Simulation summary

Calculations on Ga₅CoEr (space group P4/mmm) with r2SCAN yield a bulk modulus of 99 GPa. Calculations on La2Pd4Zn5 (space group Fmmm) with r2SCAN yield a bulk modulus of 99 GPa. Calculations on CoCuF₆ (space group C2/m) with r2SCAN+U+rVV10 yield a bulk modulus of 61 GPa. With r2SCAN, we obtain for Co₂La (space group R3m) a bulk modulus of 77 GPa. Calculations on Hf₃MnSe₆ (space group R3̄) with r2SCAN yield a bulk modulus of 54 GPa. Calculations on IrNi₈S₈ (space group Fm3̄m) with r2SCAN yield a bulk modulus of 138 GPa. With r2SCAN, we obtain for Zr₄CuS₈ (space group F4̄3m) a bulk modulus of 66 GPa. With r2SCAN, we obtain for ScZrAu2Zn2 (space group P-3m1) a bulk modulus of 113 GPa.